Computed values

WCo5Al4(110) [P4/mmm], 5.9 Å thick film
functional: DFT (PBEsol)
surface energy σ: 2.7 J m⁻²

Y4TaN5(110) [I4], 21.1 Å thick film
functional: DFT (r2SCAN)
surface energy σ: 1.9 J m⁻²

Ir2In3(0001) [P-3m1], 16.5 Å thick film
functional: hybrid DFT (HSE06)
remark: doubtful: it includes the strain energy of another functional's geometry
surface energy σ: 1.1 J m⁻²

Ni5CuAl4(101) [P4/mmm], 11.3 Å thick film
functional: hybrid DFT (HSE06)
remark: doubtful: it includes the strain energy of another functional's geometry
surface energy σ: 2.4 J m⁻²

Li3NdBi2(11-20) [P-3m1], 4.7 Å thick film
functional: PBEsol+SOC
surface energy σ: 0.6 J m⁻²

Sr3Cu2Ge3(110) [Cmcm], 7.9 Å thick film
functional: vdW-DF3-opt1
remark: doubtful: it includes the strain energy of another functional's geometry
surface energy σ: 1.0 J m⁻²

Sc2Pd2Ge3(010) [Cmcm], 8.8 Å thick film
functional: DFT (r2SCAN)
surface energy σ: 1.0 J m⁻²

NiSnSb2 [P3m1], (11-20) surface, 6.1 Å film
functional: mBEEF
remark: doubtful: it includes the strain energy of another functional's geometry
surface energy σ: 0.3 J m⁻²

FeRhNi2 [I4/mmm], (100) surface, 8.9 Å film
functional: DFT (r2SCAN)
surface energy σ: 2.5 J m⁻²

scandium orthotantalate(100) [Pmn21], 5.9 Å thick film
functional: MACE-MPA-0 (machine-learned potential)
surface energy σ: 0.5 J m⁻²

MnCoNi2(100) [I4/mmm], 3.5 Å thick film
functional: DFT (LDA)
remark: doubtful: it includes the strain energy of another functional's geometry
surface energy σ: 3.2 J m⁻²

Zr2TiRuN4(010) [P21/m], 8.0 Å thick film
functional: PET-OMAD-S (machine-learned potential)
surface energy σ: 2.5 J m⁻²

Ta5Ni8(10-11) [R-3m], 4.1 Å thick film
functional: hybrid DFT (HSE06)
remark: doubtful: it includes the strain energy of another functional's geometry
surface energy σ: 2.5 J m⁻²

Na2ZrTeO6(11-20) [R-3], 11.1 Å thick film
functional: SevenNet-l3i5+D3(BJ) (machine-learned potential)
surface energy σ: 1.4 J m⁻²

FeCoNi(001) [Pnma], 3.7 Å thick film
functional: PET-OMat-S (machine-learned potential)
surface energy σ: 2.4 J m⁻²

YSc2InN4 [Imma], (110) surface, 4.6 Å film
functional: DFT (PBEsol)
surface energy σ: 1.0 J m⁻²